DFT results

| Formula | System | Theory | Remark | Result |
|---|---|---|---|---|
| a-In–Ga–Zn–O with cation ratio In:Ga:Zn = 2:1:1 | In atom (bonded to 6 O; to 7 O without the defect; 3.62 Å from the defect) at an O vacancy (charge +2; the missing O was bonded to 3 In and 1 Zn; nearest metals In at 2.2 Å, In at 2.2 Å, In at 2.4 Å, Zn at 2.9 Å and In at 3.6 Å) | HSE06 on r²SCAN geometries | such values missed their lab check, which had only other elements; a learned potential made the glass; includes a lasting rearrangement of the glass; the sign means little, as η is near 1 | ¹¹⁵In quadrupole coupling C_Q (eQV_zz/h) 187 MHz |
| amorphous InGaZnO4 | In atom (bonded to 5 O; 3.24 Å from the defect) at interstitial H (charge +1; as a hydroxyl; nearest metals Ga at 2.4 Å, Zn at 2.5 Å, Zn at 2.7 Å, Zn at 2.8 Å and Ga at 3.0 Å) | HSE06 on r²SCAN geometries | such values missed their lab check, which had only other elements; a learned potential made the glass | ¹¹⁵In quadrupole coupling C_Q (eQV_zz/h) 362 MHz |
| a-In–Ga–Zn–O with cation ratio In:Ga:Zn = 2:1:2 | In atom (bonded to 5 O; 3.91 Å from the defect) at interstitial H (charge -1; as H on metal; nearest metals Zn at 1.7 Å, Zn at 1.7 Å, In at 2.7 Å, In at 3.2 Å and Zn at 3.4 Å) | LAK on r²SCAN geometries | such values missed their lab check, which had only other elements; a learned potential made the glass; usually not the lowest form at this charge | ¹¹⁵In quadrupole coupling C_Q (eQV_zz/h) 290 MHz |
| amorphous In-Ga-Zn oxide (In:Ga:Zn = 4:2:3) | In atom (bonded to 6 O; 3.97 Å from the defect) at an O vacancy holding two H (charge 0; as two H on metals; the missing O was bonded to 3 In and 1 Zn; nearest metals Zn at 2.1 Å, In at 2.2 Å, In at 2.3 Å, In at 2.5 Å and Zn at 3.1 Å) | DFT (r2SCAN) | such values missed their lab check, which had only other elements; a learned potential made the glass | ¹¹⁵In quadrupole coupling C_Q (eQV_zz/h) -115 MHz; EFG asymmetry parameter η 0.82 |
| a-In–Ga–Zn–O with cation ratio In:Ga:Zn = 1:1:2 | In atom (bonded to 5 O; to 6 O without the defect; 2.52 Å from the defect) at interstitial H (charge +1; as a hydroxyl; nearest metals Zn at 2.3 Å, In at 2.5 Å, Zn at 2.6 Å, In at 2.7 Å and Zn at 3.2 Å) | HSE06 on r²SCAN geometries | such values missed their lab check, which had only other elements; a learned potential made the glass | ¹¹⁵In quadrupole coupling C_Q (eQV_zz/h) 258 MHz |
| a-In–Ga–Zn–O with cation ratio In:Ga:Zn = 10:1:1 | In atom (bonded to 5 O at 2.10 to 2.19 Å), defect-free, melt-quenched sample 2 | HSE06 on r²SCAN geometries | such values missed their lab check, which had only other elements; a learned potential made the glass | ¹¹⁵In quadrupole coupling C_Q (eQV_zz/h) 145 MHz |
| amorphous indium-zinc oxide (1:1 In:Zn) | In atom (bonded to 4 O at 1.99 to 2.21 Å), defect-free, melt-quenched sample 1 | HSE06 on r²SCAN geometries | such values missed their lab check, which had only other elements; a learned potential made the glass | ¹¹⁵In quadrupole coupling C_Q (eQV_zz/h) -474 MHz |
| a-In–Ga–Zn–O with cation ratio In:Ga:Zn = 3:1:2 | In atom (bonded to 5 O; to 6 O without the defect; 2.48 Å from the defect) at an O vacancy holding two H (charge +2; as one H on metal and a hydroxyl; the missing O was bonded to 2 In and 1 Ga; nearest metals In at 2.1 Å, In at 2.4 Å, Ga at 2.4 Å, Ga at 3.2 Å and Zn at 3.5 Å) | DFT (r2SCAN) | such values missed their lab check, which had only other elements; a learned potential made the glass; the sign means little, as η is near 1 | ¹¹⁵In quadrupole coupling C_Q (eQV_zz/h) -257 MHz; EFG asymmetry parameter η 0.91 |
| amorphous In2O3 | In atom (bonded to 5 O; 3.37 Å from the defect) at an O vacancy (charge +2; the missing O was bonded to 3 In; nearest metals In at 2.1 Å, In at 2.5 Å, In at 3.3 Å, In at 3.4 Å and In at 3.5 Å) | LAK on r²SCAN geometries | such values missed their lab check, which had only other elements; a learned potential made the glass; includes a lasting rearrangement of the glass | ¹¹⁵In quadrupole coupling C_Q (eQV_zz/h) 288 MHz |